crystal	system	functional	remark	energy of the proposed path's top above the separately adsorbed products [eV]
HI* dissociation step to H* + I* on RhAl(110), Al/Rh termination, 7.9 P per nm² precoverage	cell cross-section 1.01 nm^2	RPBE//rev-vdW-DF2	the surface itself rearranges; the layer rearranges into a lower form than its reference; the layer has a lower arrangement that the search missed; the search may have missed a lower arrangement of the layer; the products may have a lower form, or attract; no saddle, as the path falls straight to the products; a reactant or product has no intact minimum	0.38